molybdenum thermal ALD on the Mo(110) surface by alternating Mo(CH2CHCH2)4 and O3 pulses, doses: 10 Pa for 2 s then 100 Pa for 10 s, with 5 s purges by a mean-field microkinetic model on optB88-vdW//rev-vdW-DF2 (worse than guessing on published processes) (remark: this model missed its lab check; the precursor already loosens a ligand as it lands; the model has no sink for the precursor's carbon, so any that stays limits growth; saturation is unsure, as dense layers rebuild the surface; self-limited growth) => net Mo growth per cycle (400 °C) 0.89 atoms/nm²
uncovered (0001) face of ruthenium, Ru atom (bonded to 8 C, and to 3 Ru of the surface) of intact adsorbed (benzene)(1,3-cyclohexadiene)ruthenium, coverage 0.99 × 10¹⁴ cm⁻² by RPBE ΔSCF on r2SCAN+rVV10 geometries (remark: its lab check passed, but had no case like this; partly dissociated, with a bond stretched by over 18%; at best metastable, as a reacted form is lower; less sure for a transition metal in a compound) => core-level Ru 3d5/2 binding energy (from the Fermi level, calibrated to one measured line) 280.03 eV, core-level Ru 3d5/2 binding-energy shift (relative to the substrate's own line) 0.03 eV
Zr in place of one Mo atom 3.1 Å below the Si-terminated tetragonal MoSi2(112) surface by BEEF-vdW on rescaled rev-vdW-DF2 geometries (remark: the same calculation in rev-vdW-DF2 missed its lab check on pure metals) => substitution energy (Zr taken from solid Zr, Mo returned to solid Mo) 0.75 eV, segregation energy (from the like site 5.0 Å deep, negative if this site is favored) -0.46 eV
(-111) surface of β-ZrF4, reaction ZrCl3* + F* + HCl(g) → ZrCl4* + HF(g) at a top Zr atom (originally bonded to 6 F), 1.80 nm² slab cell by RPBE//r2SCAN+rVV10 (remark: not checked against measurements; a state may be metastable) => reaction energy of the ligand's uptake 1.26 eV
the gas-phase dissociative electron attachment e⁻ + ZnEt2(NH3) → ZnEt(NH3)⁻ (as loosely held pieces) + C2H5 by r2SCAN-D4//ωB97X-D3(BJ) (remark: not checked against measurements) => thermochemical threshold energy at 0 K 1.98 eV
amorphous SiO2 bearing 4.1 silicon-bound CH3 groups per square nanometer, C atom (in C4F5; bonded to F and 2 C) of reacted hexafluorobutadiene (split into C5H3F5 (with CH3 from the slab, with no bond to the surface) and F (on Si)), coverage 0.69 × 10¹⁴ cm⁻² by HSE06 ΔSCF on r2SCAN+rVV10 geometries (remark: its lab check passed, but had no case like this; one small patch, and a learned potential made the glass; other products may be lower) => core-level C 1s binding energy (from the vacuum level of the adsorbate-free surface, calibrated to one measured line) 293.85 eV
sapphire (aluminum(III) oxide), H-Mg pair (H_i–Mg_Al), charge +2, spin 1, about C1 symmetry, nucleus: O with 4 Al at 1.87 to 2.02 Å, 2.48 Å from the atom with the most spin by HSE06 => isotropic ¹⁷O hyperfine coupling a -9.80 MHz, axial ¹⁷O hyperfine coupling b (A∥ = a + 2b) -11.4 MHz, quadrupole coupling eQVzz/h of ¹⁷O -0.94 MHz, field-gradient asymmetry η 0.87, net spin on the atom (in its Voronoi cell) 0.129 electrons, net s spin on the atom (in its PAW sphere) 0.003 electrons
polar orthorhombic ZrO2(001) thin film (space group Pca2_1) with silicon-terminated CoSi2(001) top and bottom electrodes shorted together, 8 cation planes thick, fluorite-type CoSi2 strained to fit the film, abrupt single-domain model, polarization counted from cubic fluorite, planes counted from the interface that the polarization points away from by r2SCAN+rVV10 (remark: not checked against measurements) => mean cation Bader charge in cation plane 7 2.67 e, mean cation Bader charge in cation plane 8 2.30 e
oxygen vacancy in amorphous In–Ga–Zn–O (In:Ga:Zn = 3:1:2), 168-atom supercell, sample 5 by r²SCAN (remark: a learned potential made the glass; not checked against measurements) => mean energy over all O sites, relative to the most stable form found (charge +2, each only locally relaxed) 1.38 eV, standard deviation of the energy over all O sites (charge +2, each only locally relaxed) 0.65 eV
amorphous Si3N4 with 4.3 NH2 and 4.3 NH per nm², reaction toluidine → C7H8N* + H* (by N-H scission, opening one of the surface's Si-N bonds; toluidine = p-toluidine), 1.16 nm² cell by HSE06-D3(BJ)//r2SCAN+rVV10 (remark: not checked against measurements; its edge-sharing tetrahedra may be unusually reactive; one patch of a glass that a learned potential made; the slab has a lower form) => reaction energy (from the separated reactants to the adsorbed products) -1.33 eV
TaC (tantalum(IV) carbide) [Fm-3m], vacancy-mediated migration of Ni, substituting for Ta, as a complex with a vacant Ta site by r²SCAN (remark: not checked against measurements) => solute-vacancy binding energy (positive if they attract) 0.12 eV
TiN/Al0.67Sc0.33N/TiN stack in short circuit ((0001)-oriented wurtzite film, Ti-terminated (111) electrodes), 8 cation planes thick, ordered alloy with zigzag chains of the rarer cation, rock-salt TiN strained to fit the film, abrupt single-domain model, with 1 N added for each outermost cation at its top interface, polarized toward the top interface by RPBE on r2SCAN+rVV10 geometries (remark: not checked against measurements; the electrode is strained by up to 5.6%; includes any change in the interface's reconstruction) => energy change from the stoichiometric interface (relative to N2 at 0 K, uncorrected) -1.88 eV per N added
CoSi (cobalt monosilicide) [P213], randomly located hydrogen interstitial defects (H_i), 6.2 for every 100 atomic sites of the perfect crystal by PBEsol => typical distance from H to the nearest H 2.88 Å, typical distance from H to the nearest Co 1.65 Å, typical distance from H to the nearest Si 2.07 Å, typical distance from Co to the nearest Co 2.70 Å, typical distance from Co to the nearest Si 2.31 Å, typical distance from Si to the nearest Si 2.66 Å
an extra Ti atom in amorphous Cu50Ta50, relaxed from the largest voids, mean over sites by RPBE on r2SCAN geometries (remark: not checked against measurements; a learned potential made the glass) => solution energy (against bulk Ti) 0.47 eV
wurtzite Al0.75Sc0.25N doped with 8.33% B on the cation sites, (0001) film biaxially strained by 0%, one Al32Sc12B4N48 SQS, P reversal in 48 f.u., lowest path found, path unconstrained by r2SCAN+rVV10 (remark: not checked against measurements) => switching barrier 55.8 meV per formula unit
a-InGaZnO4 (low density, 5.53 g/cc), O atom (bonded to 3 Ga; 3.52 Å from the defect) at interstitial H (charge -1; as a hydroxyl; nearest metals Ga at 2.4 Å, Ga at 2.5 Å, Zn at 2.5 Å, Zn at 2.7 Å and In at 2.9 Å) by HSE06 on r2SCAN geometries (remark: such values missed their lab check; a learned potential made the glass; metals trap two of the electrons, and in HSE06 such forms are almost never as stable as charge +1; includes a lasting rearrangement of the glass) => quadrupole coupling C_Q of ¹⁷O 5.92 MHz